{"formula": "C40 niobium disilicide(10-11) slab", "xc": "DFT (LDA)", "specific surface energy [J/m^2]": 2.2}
{"formula": "MnPt5", "sg": "Cmmm", "xc": "DFT-r2SCAN", "ΔHf [eV per atom]": -0.4}
{"formula": "ScNb2Si2", "sg": "P4/mbm", "case": "(221) surface", "xc": "DFT-r2SCAN", "specific surface energy [J/m^2]": 2.3}
{"formula": "Ge2Te3", "sg": "P-3", "xc": "r²SCAN+rVV10", "magnetic moment per atom [Bohr magnetons per atom]": 0.0}
{"formula": "Zr2CoNi", "sg": "Fm-3m", "xc": "DFT-r2SCAN", "ρ [g/cm³]": 7.58, "energy relative to competing phases [meV/atom]": 85, "crystal binding energy relative to isolated atoms [eV per atom]": 5.49, "DOS at the Fermi level [per eV per atom]": 0.79}
{"formula": "In3GaP4", "sg": "P-43m", "case": "cadmium at the gallium position (CdGa)", "xc": "the study of a defect (r²SCAN, against HSE06's band edges)", "E_form (mid-gap Fermi level, growth conditions favoring the defect) [eV]": 0.18}
{"formula": "B2 ScRh", "sg": "Pm-3m", "case": "neutral Rh vacancy", "xc": "DFT-r2SCAN", "change in total cell magnetization due to one vacancy [Bohr magnetons]": 0.00}
{"formula": "ZnIn2SnN4", "sg": "Pmn21", "xc": "DFT-r2SCAN", "magnetic moment per atom [Bohr magnetons per atom]": 0.0}
{"formula": "Bi16Ni7VO48", "sg": "C2/m", "xc": "r²SCAN+U", "calculated VBM–CBM gap [eV]": 0.0}
{"formula": "TbAgTe2(001) slab", "sg": "P-421m", "xc": "band alignment (HSE06, as a correction to r²SCAN+rVV10)", "remark": "4f levels left out", "minimum band offset relative to GaAs (HSE06) [eV]": -0.05, "Ev(GaAs) − Ev (HSE06, lowest-energy facet) [eV]": -0.05, "ΔEc relative to GaAs (HSE06, most stable surface) [eV]": 0.09}
{"formula": "BaCaFeN2", "sg": "C2/m", "xc": "DFT-r2SCAN", "calculated VBM–CBM gap [eV]": 1.0}
{"formula": "Cu2GeSe2S", "sg": "Imm2", "xc": "DFT-r2SCAN", "ρ [g/cm³]": 5.27, "energy relative to competing phases [meV/atom]": 33, "crystal binding energy relative to isolated atoms [eV per atom]": 3.59, "DOS at the Fermi level [per eV per atom]": 0.15}
{"formula": "Cs2BaP2O6", "sg": "R-3m", "xc": "r²SCAN+rVV10", "ρ [g/cm³]": 4.49, "energy relative to competing phases [meV/atom]": 9, "crystal binding energy relative to isolated atoms [eV per atom]": 5.21}
{"formula": "VMo2O6", "sg": "Pmn21", "xc": "r²SCAN+U", "mean atomic volume [A^3/atom]": 11}
{"formula": "FeCo5", "sg": "Cmmm", "xc": "DFT-r2SCAN", "rigidity modulus [GPa]": 109, "modulus of elasticity in tension [GPa]": 277}
{"formula": "YRuIn5", "sg": "P4/mmm", "xc": "DFT-r2SCAN", "bulk modulus B [GPa]": 80}
{"formula": "Sc6TeO12(0001) slab", "sg": "R-3", "xc": "the study of adsorption in HSE06+D4 (starting from r²SCAN's structures)", "ΔE_H* (HSE06+D4) [eV]": 0.324}
{"formula": "barium nitridoborate(102) slab", "sg": "P212121", "xc": "r²SCAN+rVV10", "specific surface energy [J/m^2]": 0.7}
{"formula": "beta-strontium hafnium sulfide", "xc": "DFT-r2SCAN", "conduction-band density of states effective mass [m_e]": 1.03, "DOS effective mass md* for holes [m_e]": 0.81, "closest approach in energy of the next band to the lowest conduction band in the vicinity of the CBM [eV]": 0.00, "electron effective mass in the lightest direction [m_e]": 0.35, "heaviest principal electron mass [m_e]": 0.58, "absolute CBM offset between spin channels [eV]": 0.00}
{"formula": "ZnGa3ON3", "sg": "P1", "xc": "r²SCAN+rVV10", "ρ [g/cm³]": 6.04, "energy relative to competing phases [meV/atom]": 32, "crystal binding energy relative to isolated atoms [eV per atom]": 4.43}
{"formula": "Ga4Al2O9", "sg": "P-3c1", "xc": "r²SCAN (on a learned potential's structures, which DFT didn't relax again where its forces were small, with any size correction from that potential's own relaxations)", "lowest energy barrier for long-range migration of interstitial Cu [eV]": 1.172}
{"formula": "Cd8Te7Se", "sg": "F-43m", "case": "interstitial fluorine atom (F_i)", "xc": "the study of a defect (r²SCAN+rVV10, against HSE06's band edges)", "E_form (mid-gap Fermi level, growth conditions favoring the defect) [eV]": 0.63, "ΔEf of the interstitial (EF at mid-gap, μ of the pure element) [eV]": -2.65}
{"formula": "CuRh2Te4", "sg": "Fd-3m", "xc": "DFT-r2SCAN", "bulk modulus B [GPa]": 82}
{"formula": "TiNb3C4", "sg": "R-3m", "xc": "DFT-r2SCAN", "mean surface energy of the equilibrium morphology [J/m^2]": 1.62, "Wulff area ratio A_{hkl}/A_total for the dominant form [%]": 100, "flatness of the minimum-surface-energy crystal shape": 1, "elongation of the equilibrium crystal habit": 1, "ECS sphericity": 0.81, "nanoparticle formation energy (size 5 nm) [eV per atom]": -0.571}
{"formula": "sodium gallate", "sg": "Pna21", "xc": "r²SCAN for the defects, against the other code's G0W0 band edges", "p-type limit of EF − EV(G0W0) [eV]": 1.98, "n-type pinning energy below the G0W0 conduction band minimum [eV]": -0.68}
{"formula": "Na2Mg3Br8", "sg": "R-3m", "xc": "DD-r²SCANH with spin-orbit coupling", "lowest direct band-to-band transition energy minus band gap in DD-r2SCANH [eV]": 0.08}
{"formula": "BiCdS2Cl", "sg": "Pnma", "xc": "DFT-HSE06", "calculated direct band gap [eV]": 2.78, "calculated band gap including spin-orbit coupling [eV]": 2.25}
{"formula": "double perovskite Sr2LuSbO6", "sg": "P21/c", "case": "nonmagnetic calculation", "xc": "DFT-r2SCAN", "ΔHf [eV per atom]": -3.0}
{"formula": "Zn16Se15Cl", "sg": "Cm", "xc": "r²SCANh", "ρ [g/cm³]": 5.09, "energy relative to competing phases [meV/atom]": 70}
{"formula": "olivine-type Ca2SiSe4", "xc": "r²SCAN+rVV10", "rigidity modulus [GPa]": 17, "modulus of elasticity in tension [GPa]": 44}
{"formula": "rhombohedral antimony(01-15) slab", "sg": "R-3m", "xc": "DFT-r2SCAN", "specific surface energy [J/m^2]": 0.3}
{"formula": "AgCdGaTe3", "sg": "C2221", "xc": "r²SCAN+rVV10", "ΔHf [eV per atom]": -0.4}